(100)-oriented UAl$_{4}$ surface in Imma, #74, 6.5 Å slab by DFT-PBEsol (remark: not the ground state) → surface energy 1.46 J m⁻²
Hf2CuGe in P21/m, (100) surface, 9.9 Å film by DFT-r2SCAN → surface energy 1.72 J m⁻²
ScMo2Al4 in I4/mmm, (101) surface, 8.2 Å film by DFT-HSE06 (remark: doubtful: it includes the strain energy of another functional's geometry) → surface energy 1.90 J m⁻²
(101)-oriented IrNiSn$_{4}$ surface in P4/mmm, #123, 7.2 Å slab by r2SCAN+rVV10 → surface energy 0.92 J m⁻²
(010)-oriented Ca$_{2}$ZrO$_{4}$ surface in Pbam, #55, 9.8 Å slab by DFT-r2SCAN → surface energy 1.26 J m⁻²
(0001)-oriented Ta$_{2}$W$_{3}$ surface in R-3m, #166, 13.9 Å slab by r2SCAN+SOC (remark: doubtful: it includes the strain energy of another functional's geometry) → surface energy 4.21 J m⁻²
(100)-oriented Fe$_{2}$Pt$_{3}$ surface in Fdd2, #43, 4.6 Å slab by DFT (LDA) (remark: doubtful: it includes the strain energy of another functional's geometry) → surface energy 2.21 J m⁻²
YScCTe in P63mc, (11-20) surface, 3.7 Å film by PET-OMAD-S (machine-learned potential) → surface energy 0.80 J m⁻²
Ta2WMo2 in Fmm2, (010) surface, 4.6 Å film by PET-MAD-S 1.6 (machine-learned potential) → surface energy 2.81 J m⁻²
(101)-oriented V$_{4}$Ru$_{4}$Ni$_{5}$ surface in I4/m, #87, 10.4 Å slab by DFT-HSE06 (remark: doubtful: it includes the strain energy of another functional's geometry) → surface energy 2.71 J m⁻²
ScCuSSe in C2/m, (100) surface, 18.6 Å film by DFT-HSE06 → surface energy 0.32 J m⁻²
(010)-oriented Pd$_{5}$Ag surface in Cmmm, #65, 11.7 Å slab by r2SCAN+D3(BJ)-ATM+SOC (remark: doubtful: it includes the strain energy of another functional's geometry) → surface energy 1.99 J m⁻²
(100)-oriented Ba$_{2}$Bi$_{2}$S$_{5}$ surface in C2/m, #12, 11.8 Å slab by DFT-PBEsol → surface energy 0.28 J m⁻²
(110)-oriented Ca$_{5}$RhPd$_{4}$ surface in P4/mmm, #123, 9.9 Å slab by SevenNet-0 (machine-learned potential) → surface energy 0.61 J m⁻²
LiBa2CuP2 in P-6m2, (11-20) surface, 4.3 Å film by DFT-r2SCAN → surface energy 0.58 J m⁻²
(001)-oriented CsO$_{4}$Br surface in I4$_{1}$/amd, #141, 11.1 Å slab by DFT-PBEsol → surface energy 0.08 J m⁻²